Simulation summary

Q: What does PBEsol give for LaRu2Si in Cmcm?
A: The DOS near EF (about ±0.2 eV) is 0.628 states/eV per atom.

Q: What does LDA give for KErO2 in R-3m (under uniaxial strain of +1.6% in the [0001] direction) (remark: doubtful)?
A: The DOS near EF (about ±0.2 eV) is 2.122 states/eV per atom.

Task: estimate the r2SCAN result for UCuAs2 in P4/nmm (+0.5% biaxial strain in the (001) plane).
Answer: DOS near EF (about ±0.2 eV) 0.685 states/eV per atom, spin polarisation of the electronic states near the Fermi level 79.47 %, E(ε) − E(0) 0.572 meV/atom and ⟨σ∥⟩ (tension positive) 0.904 GPa

Q: What does HSEsol give for Lu4AuCu2Ga in R-3m?
A: The DOS near EF (about ±0.2 eV) is 0.530 states/eV per atom.